First-principles data

Hf2 Re1 S5 Te1 (Cm) by r2SCAN+D3(BJ) -> mean Re-site bond distance (CN = 6) 2.535 angstrom
Mo3 Re1 S1 Se7 (Pm) by r2SCAN+D3(BJ) -> mean Re-site bond distance (CN = 6) 2.511 angstrom